DFT results

erbium-doped wurtzite AlN (25% of cation sites), zero pressure, one Al₃₆Er₁₂N₄₈ SQS; r2SCAN+rVV10 (remark: this method missed its lab check); ion-clamped dielectric constant perpendicular to c 4.93; ε∞ parallel to c 5.05
tetragonal ZrO₂ in P42/nmc with Ge on 12.5% of cation sites, dopants filling adjacent cation planes in sequence, normal to c of the polar phase, Zr₂₈Ge₄O₆₄ cell at its equilibrium lattice parameters; r2SCAN+rVV10 (remark: not checked against measurements); shortest pseudocubic lattice parameter 5.030 Å; intermediate pseudocubic lattice constant 5.066 Å; max(apc, bpc, cpc) 5.207 Å